Calculated properties

crystal, space group, system, experimental value, method, remark, result
ruthenium cobalt palladium silicide (RuCo2PdSi8), Pmmm, -, -, DFT (PBEsol), -, density of states within about 0.4 eV of the Fermi level 0.323 states/eV per atom
In2AsSb, P3m1, "(0001)-plane biaxial strain: +3%, cell clamped out of plane", -, DFT (PBE), without LO-TO splitting, highest zone-center phonon frequency 182 cm⁻¹
SnGeSe2, -, "isolated sheet, uniaxial ε = +2% along the shortest lattice translation", -, DFT-LDA, without LO-TO splitting, highest zone-center phonon frequency 227 cm⁻¹
strontium lead tin oxide (SrPbSn2O6), I-42m, -, -, PBE+D3, -, volume 14.0 Å³ per atom
hafnium titanium oxide (HfTi3O8), Cmmm, -0.5% equibiaxial strain in (001), -, SevenNet-l3i5 (machine-learned potential), -, "energy relative to the unstrained cell 0.573 meV/atom; mean in-plane stress, positive in tension -1.648 GPa"
lithium aluminum disulfide (LiAlS2), P3m1, -, -, DFT (PBEsol), -, formation energy -1.14 eV per atom
ScBi2AlO6, R3, -, -, hybrid DFT (HSE06), -, theoretical band gap 3.97 eV
vanadium monoxide (VO), I-4m2, at the lattice parameters of FeO, -, r²SCAN+rVV10, -, density of states within about 0.4 eV of the Fermi level 0.530 states/eV per atom; largest spin moment on one atom 1.303 μB
sodium zinc germanide (Na2ZnGe), Cmcm, +2.4% shear deformation between [010] and [100], -, WC, doubtful, density of states within about 0.2 eV of the Fermi level 0.088 states/eV per atom
α-lead(II) oxide, -, -, "band gap 1.9 eV (tetragonal, indirect)", vdW-DF-cx, -, theoretical band gap 1.22 eV
In4Al2P3Sb3, Cm, +3.6% uniaxial strain parallel to [100], -, DFT (r2SCAN), -, volume 28.6 Å³ per atom
copper indium gallium oxide (Cu2InGaO4), P-3m1, -1.2% equibiaxial strain in (0001), -, DFT (PBE), -, volume 12.6 Å³ per atom